Calculated properties

We ran rev-vdW-DF2 on Si2O3H2 [R-3, No. 148] and found that its m_e* is 1.25 m0.